With r2SCAN, we obtain for an In atom (bonded to 4 O; 3.58 Å from the defect) at interstitial H (charge -1; as H on metal; nearest metals Zn at 1.7 Å, In at 1.9 Å, In at 3.4 Å, Zn at 3.5 Å and Ga at 3.5 Å) in amorphous InGaZnO4 of low density (4.75 g/cm³) (remark: such values missed their lab check, which had only other elements; a learned potential made the glass; usually not the lowest form at this charge; includes a lasting rearrangement of the glass) a ¹¹⁵In NQCC (C_Q) of -300 MHz and a quadrupolar asymmetry parameter η_Q of 0.83.